When palladium on the magnesium site in MgO (magnesium oxide) (charge +1, spin 1/2, about D4h symmetry, nucleus: Mg with 6 O at 2.05 to 2.11 Å, 4.26 Å from the atom with the most spin, mean of 2 alike) is calculated with DD-PBE0 on HSE06 geometries, the ²⁵Mg NQCC is -2.47 MHz and the integrated spin magnetization in the atom's Voronoi volume is 0.008 electrons.